Calculated properties

A Zn atom (bonded to 5 O; 3.59 Å from the defect) at interstitial H (charge -1; as H on metal; nearest metals In at 1.8 Å, In at 2.8 Å, Zn at 3.1 Å, Ga at 3.1 Å and Zn at 3.3 Å) in amorphous InGaZnO$_4$ generated with a cooling rate of 270 K/ps was studied in r2SCAN meta-GGA (remark: such values missed their lab check; a learned potential made the glass; usually not the lowest form at this charge), where its ⁶⁷Zn quadrupole coupling constant (C_Q) equals 24.7 MHz and its quadrupole asymmetry parameter η equals 0.62. A Zn atom (bonded to 4 O at 1.92 to 2.01 Å) in amorphous In-Ga-Zn oxide (In:Ga:Zn = 4:1:1) (defect-free, quenched sample 1) was studied in r2SCAN meta-GGA (remark: such values missed their lab check; a learned potential made the glass; the sign means little, as η is near 1), where its ⁶⁷Zn quadrupole coupling constant (C_Q) equals -15.7 MHz and its quadrupole asymmetry parameter η equals 0.90. Within r2SCAN meta-GGA, a Zn atom (bonded to 5 O; 3.92 Å from the defect) at interstitial H (charge +1; as a hydroxyl; nearest metals Zn at 2.4 Å, Ga at 2.4 Å, In at 2.4 Å, Ga at 2.8 Å and In at 2.8 Å) in amorphous oxide with a metal composition of In:Ga:Zn = 1:2:1 (remark: such values missed their lab check; a learned potential made the glass) is found to have a ⁶⁷Zn quadrupole coupling constant (C_Q) of -16.7 MHz and a quadrupole asymmetry parameter η of 0.72. Within r2SCAN meta-GGA, a Zn atom (bonded to 4 O; 3.98 Å from the defect) at an O vacancy holding two H (charge +2; as one H on metal and a hydroxyl; the missing O was bonded to 1 In and 3 Zn; nearest metals Zn at 1.9 Å, Zn at 1.9 Å, In at 2.4 Å, Zn at 2.5 Å and Zn at 3.0 Å) in a-In-Zn-O (cation ratio In:Zn = 1:3) (remark: such values missed their lab check; a learned potential made the glass) is found to have a ⁶⁷Zn quadrupole coupling constant (C_Q) of -18.4 MHz and a quadrupole asymmetry parameter η of 0.69.